Calculated properties

When EuNiF₅ in C2/c is calculated with r2SCAN+U, the Eu 5d orbital occupancy per atom is 0.9, the band center ε_5d − E_VBM of occupied Eu states is -3.71 eV, the Eu 4f orbital occupancy per atom is 6.1, the band center ε_4f − E_VBM of occupied Eu states is -0.74 eV, the Ni 3d orbital occupancy per atom is 8.1 and the band center ε_3d − E_VBM of occupied Ni states is -1.87 eV.